| crystal | space group | functional | hole effective mass at 9 degrees from the crystallographic a direction [m0] | m_h at 9° to the (001) plane normal [m0] | m_h* (∥ b) [m0] |
|---|---|---|---|---|---|
| Dy2(SO3)2(SO4)·2H2O | C2/c, monoclinic | r²SCAN | 4.4 | 4.9 | 25 |